Computed values

When the etch step (*Si)2(*SiH)SnF + HF(g) + H2O(g) → (*Si)(*SiH)SnF2 + *SiH + H2O(g) (HF breaking the Sn-Si back bond, with H2O as the proton's relay; Sn in place of the reacting Si atom) on silicon (100)-(2×1) with a single hydrogen on each dimer atom (in-plane supercell area: 1.18 nm2) is calculated with RPBE//r2SCAN+rVV10 (remark: r2SCAN+rVV10 missed its lab check on barriers), the barrier height measured from the adsorbed state is 1.77 eV, the transition-state energy relative to the separated reactants is 1.30 eV and the activation energy of the reverse reaction, measured from the adsorbed products is 1.07 eV.
We ran HSE06-D3(BJ)//r2SCAN+rVV10 on the etch step (*O)3Si(OH) + H2O(g) + H2O(g) → (*O)2Si(OH)2 + *OH + H2O(g) (H2O breaking the Si-O back bond, with a second H2O as the proton's relay) on amorphous SiO2 slab with an areal density of 4.1 OH per nm² (site with one Si atom initially bonded to four O atoms (1.59, 1.61, 1.64, 1.65 Å), 1.45 nm² surface cell) (remark: r2SCAN+rVV10 missed its lab check on barriers; a higher saddle may lie on the way; one patch of a glass that a learned potential made; one site of one small amorphous model; the surface is metastable, as it has a lower form) and found that its barrier height measured from the adsorbed state is 1.47 eV, its transition-state energy relative to the separated reactants is 0.13 eV and its activation energy of the reverse reaction, measured from the adsorbed products is 1.74 eV.